At the DFT-r2SCAN level, an O vacancy with added S near the interface of HfO2/SiO2 on Si0.75Ge0.25(001) strained to Si (distance to interface 1: 0.1 Å, in the a-SiO₂ that adjoins the (001)-oriented top surface of Si₀.₇₅Ge₀.₂₅ there) (remark: one site in one model; one charge is only metastable; the defect moves or rebonds away from this site; includes a wider rearrangement of the stack; the same calculation in HSE06 missed its lab check) shows a thermodynamic charge transition level ε(+2/0) referenced to the Si₀.₇₅Ge₀.₂₅ valence band maximum of -1.86 eV.
According to DFT-r2SCAN, a regular Si-Si bond with added 2 F near the interface of SiO₂ on Si₀.₇₅Ge₀.₂₅(001) strained to Si (z = 1.5 Å into Si₀.₇₅Ge₀.₂₅, with z = 0 at interface 1) (remark: one site in one model; one charge is only metastable; includes a wider rearrangement of the stack; the same calculation in HSE06 missed its lab check) has a thermodynamic charge transition level ε(+2/+1) referenced to the Si₀.₇₅Ge₀.₂₅ valence band maximum of -0.22 eV.